V2TaNbO8 [Pmm2, #25]
functional: DFT (r2SCAN)
remark: doubtful: it includes the strain energy of another functional's geometry
enthalpy of mixing ΔH_mix from the Pmma end members VNbO4 and VTaO4: -2.180 meV atom⁻¹